Calculated properties

- HCOOH(ads) → HCO(ads) + OH(ads) on O-covered Ru(0001), initial O coverage 5.9 atoms nm⁻², in-plane cell area 1.02 nm²: RPBE//rev-vdW-DF2 (remark: the barrier may be too high, as the path starts above the reactants' lowest state) activation barrier relative to the adsorbed reactant 1.16 eV, reverse E_a relative to isolated adsorbed products 0.67 eV, transition-state destabilisation relative to the clean surface, both energies referenced to the gas (positive = less stable) 0.52 eV
- reaction Ir(hfac)(CO)2* → Ir(hfac)(CO)* + CO* on Ir(211) precovered with 7.7 CO per nm², 1.82 nm² cell, hfac: hexafluoroacetylacetonate: r2SCAN+rVV10//rev-vdW-DF2 (remark: the same calculation in rev-vdW-DF2 missed its lab check on clean surfaces' barriers; it may split as it lands) activation barrier relative to the adsorbed reactant 0.17 eV
- the reaction CH3CH* → CH2CH* + H* on Al/Ru-terminated RuAl(110): rev-vdW-DF2 (remark: this method missed its lab check) activation barrier relative to the adsorbed reactant 0.13 eV
- conversion of surface-bound H2 to 2 H adatoms on the Rh(211) facet with an EtCp surface density of 2.2 per nm², in-plane cell area 1.78 nm²: RPBE//rev-vdW-DF2 (remark: it may split as it lands; the layer rearranges into a higher form than its reference, and a lower one may exist; the search may have missed a lower arrangement of the layer) activation barrier relative to the adsorbed reactant 0.23 eV
- reaction MoCp2Cl2* → Mo(cyclo[CCHCHCHCH])CpCl2* + H* on Mo(110) precovered with 3.4 C2H5 per nm², in-plane cell area 1.75 nm²: r2SCAN+rVV10//rev-vdW-DF2 (remark: the same calculation in rev-vdW-DF2 missed its lab check on clean surfaces' barriers; an adsorbed state may be short-lived; it may split as it lands; further bonds break past the saddle) activation barrier relative to the adsorbed reactant 0.18 eV
- reaction Al(Me-amd)I2* → AlI2* + Me-amd* on Al/Cu-terminated θ-CuAl2(101), Me-amd: N,N'-dimethylacetamidinate: RPBE//rev-vdW-DF2 activation barrier relative to the adsorbed reactant 0.34 eV, transition-state energy relative to the gas-phase reactant 0.26 eV
- the reaction AlH3Cl* → AlH2Cl* + H* on Al-terminated NiAl(100): optB88-vdW//rev-vdW-DF2 (remark: the same calculation in rev-vdW-DF2 missed its lab check) activation barrier relative to the adsorbed reactant 0.26 eV
- dissociation of adsorbed PF into adsorbed F and P on Al-terminated Ni2Al3(10-11): r2SCAN+rVV10//rev-vdW-DF2 (remark: the same calculation in rev-vdW-DF2 missed its lab check) activation barrier relative to the adsorbed reactant 0.47 eV